Calculated properties

Task: estimate the PBEsol result for a (311)-oriented surface of PdAl2 in Fm-3m, no. 225 (3.6 Å thick).
Answer: E_surf 1.7 J m⁻²

Task: estimate the TPSS result for a (110)-oriented surface of chalcopyrite AgGaSe2 (8.4 Å thick).
Answer: ionization potential (IP) 5.7 eV

Task: estimate the r2SCAN result for Na substituting for Hf in HfTi4N5 in R-3m (1 in 4).
Answer: ΔE_sub 1.5 eV

Task: estimate the PET-MAD-S 1.6 (machine-learned potential) result for a N dopant on a C site in TaNbC in C2/m, no. 12 (1-in-8 doping, with +1.5% equibiaxial strain parallel to (11-20)).
Answer: ΔE_sub -0.9 eV

Task: estimate the PBEsol result for Mn2ZrSnO6 in R3, no. 146 (remark: not the ground state).
Answer: heat of formation -2.1 eV atom⁻¹

Q: What does PBE0@PBE give for a neutral Te monovacancy (next to 3 Ge and 3 Sb) in a sheet of GeSb2SeTe3 (28-atom supercell) (remark: doubtful)?
A: The ionization potential (IP) is 6.2 eV.

Q: What does SevenNet-l3i5 (machine-learned potential) give for Gd4LuSc3O12 in P-1, no. 2?
A: The transverse acoustic velocity v_T in polycrystalline form is 3.162 km s⁻¹ and the Debye temperature (elastic) is 446.2 K.

Q: What does r2SCAN give for an In dopant on a Si site (next to 3 Hf, 2 Si and 4 Zr) in ordered Zr0.5Hf0.5Si in P2_1/m, no. 11 (site fraction 1/16)?
A: The DOS within ~0.4 eV of E_F is 0.285 states/eV per atom.